First-principles data

Within r2SCAN+U+rVV10, InCrBr₇ [#2] is found to have a calculated density of 4.61 g/cm³ and a signed distance to the hull of all other phases (positive above) of 19 meV per atom.
SnCF₈ [#113] was studied in r2SCAN+rVV10, where its calculated density equals 3.71 g/cm³, its signed distance to the hull of all other phases (positive above) equals 7 meV per atom and its cohesive energy (E_coh) equals 4.17 eV per atom.
Sn₂Nb₂O₅ [#14] was studied in r2SCAN+rVV10, where its calculated density equals 6.04 g/cm³, its signed distance to the hull of all other phases (positive above) equals 65 meV per atom, its cohesive energy (E_coh) equals 6.07 eV per atom and its density of states at the Fermi level equals 0.12 per eV per atom.
AlGe₃MoN₅ [#186] was studied in r2SCAN, where its calculated density equals 5.53 g/cm³, its signed distance to the hull of all other phases (positive above) equals 156 meV per atom, its cohesive energy (E_coh) equals 4.86 eV per atom and its density of states at the Fermi level equals 0.24 per eV per atom.
Nb2Te3 [P63/mmc] was studied in r2SCAN+rVV10, where its calculated density equals 7.57 g/cm³, its cohesive energy (E_coh) equals 4.65 eV per atom and its density of states at the Fermi level equals 0.491 per eV per atom.
Within r2SCAN, Cd2Sc2O5 [Pbam] is found to have a calculated density of 5.95 g/cm³, a signed distance to the hull of all other phases (positive above) of 56 meV per atom and a cohesive energy (E_coh) of 5.36 eV per atom.
Within r2SCAN, MgCo₆P₄ [#187] is found to have a calculated density of 6.79 g/cm³, a signed distance to the hull of all other phases (positive above) of -7 meV per atom, a cohesive energy (E_coh) of 4.50 eV per atom and a density of states at the Fermi level of 0.40 per eV per atom.
Y₂RuO₅ [#84] was studied in r2SCAN, where its calculated density equals 5.58 g/cm³, its signed distance to the hull of all other phases (positive above) equals 71 meV per atom and its cohesive energy (E_coh) equals 6.43 eV per atom.
Within r2SCAN, ZrRu₂O₅ [#31] is found to have a calculated density of 6.69 g/cm³, a signed distance to the hull of all other phases (positive above) of 106 meV per atom, a cohesive energy (E_coh) of 6.03 eV per atom and a density of states at the Fermi level of 0.26 per eV per atom.
BaAlRhO₄ [#129] was studied in r2SCAN, where its calculated density equals 6.33 g/cm³, its signed distance to the hull of all other phases (positive above) equals 160 meV per atom and its cohesive energy (E_coh) equals 5.49 eV per atom.
Within r2SCAN+rVV10, ZrTaV2Se6 [R3] is found to have a calculated density of 6.69 g/cm³, a signed distance to the hull of all other phases (positive above) of 52 meV per atom, a cohesive energy (E_coh) of 5.19 eV per atom and a density of states at the Fermi level of 0.20 per eV per atom.
SrNiN [#62] was studied in r2SCAN, where its calculated density equals 5.11 g/cm³, its signed distance to the hull of all other phases (positive above) equals -36 meV per atom, its cohesive energy (E_coh) equals 4.40 eV per atom and its density of states at the Fermi level equals 0.07 per eV per atom.
Cu₅RuO₄ [#12] was studied in r2SCAN, where its calculated density equals 6.91 g/cm³, its signed distance to the hull of all other phases (positive above) equals 49 meV per atom, its cohesive energy (E_coh) equals 4.33 eV per atom and its density of states at the Fermi level equals 0.22 per eV per atom.
Within r2SCAN, Ca₃SnO₄ [#12] is found to have a calculated density of 4.15 g/cm³, a signed distance to the hull of all other phases (positive above) of 71 meV per atom and a cohesive energy (E_coh) of 5.34 eV per atom.
lacunar spinel GaNb₄S₈ was studied in r2SCAN, where its calculated density equals 4.59 g/cm³, its signed distance to the hull of all other phases (positive above) equals 22 meV per atom, its cohesive energy (E_coh) equals 5.21 eV per atom and its density of states at the Fermi level equals 0.50 per eV per atom.
Within r2SCAN+rVV10, Sn₂NbTe₆ [#6] is found to have a calculated density of 6.60 g/cm³, a signed distance to the hull of all other phases (positive above) of 40 meV per atom, a cohesive energy (E_coh) of 3.49 eV per atom and a density of states at the Fermi level of 0.17 per eV per atom.